Calculated properties

Task: estimate the LAK on r²SCAN geometries result for an O atom (bonded to 2 In and 1 Ga; 2.91 Å from the defect) at an O vacancy (charge 0; the missing O was bonded to 2 Ga and 1 Zn; nearest metals Ga at 1.6 Å, Ga at 1.6 Å, Zn at 2.0 Å, Zn at 3.8 Å and In at 3.8 Å) in amorphous InGaZnO4 (a-InGaZnO4) (remark: such values missed their lab check; a learned potential made the glass).
Answer: C_Q(¹⁷O) 4.19 MHz